Nb10Ga3Sn3 in P1, triclinic, neutral vacancy on the Nb sublattice (site 5 of 6), 32-atom simulation cell, with respect to the elemental phases | HSE06 hybrid DFT (remark: doubtful: it includes the strain energy of another functional's geometry) | formation energy: 2.07 eV
K2HfTaO6 in Fm-3m, cubic, neutral vacancy on the Hf sublattice, 40-atom simulation cell, with respect to the elemental phases | r2SCAN+D3(BJ)-ATM | formation energy: 19.81 eV
NbSn2S6, neutral vacancy on the Nb sublattice in a sheet, 36-atom simulation cell, with respect to the elemental phases | r2SCAN meta-GGA | formation energy: 7.39 eV
ordered Mg0.25Zn0.75Se0.25Te0.75 in Cm, monoclinic, neutral vacancy on the Zn sublattice (next to 4 Te), 32-atom simulation cell, with respect to the elemental phases | r2SCAN meta-GGA | formation energy: 2.73 eV
ordered In0.25Al0.75As0.75Sb0.25 in C2, monoclinic, neutral vacancy on the As sublattice (next to 2 Al and 2 In), 48-atom simulation cell, with respect to the elemental phases | HSE06 hybrid DFT (remark: doubtful: it includes the strain energy of another functional's geometry) | formation energy: 3.52 eV
Cs2ScAgF6 in Fm-3m, cubic, neutral Ag self-interstitial, 40-atom simulation cell, with respect to the elemental phases | DFT (PBEsol) | formation energy: 4.29 eV
MgCdZn4S6 in P3m1, trigonal, neutral vacancy on the S sublattice (site 3 of 6), 36-atom simulation cell, with respect to the elemental phases | PET-MAD-S 1.6+D3(BJ) (machine-learned potential) | formation energy: 4.28 eV
La5Ru3Ga2 in I2_13, cubic, neutral Ru antisite on the La site (4-fold site), 40-atom simulation cell, with respect to the elemental phases | DFT (PBEsol) (remark: doubtful) | formation energy: 2.20 eV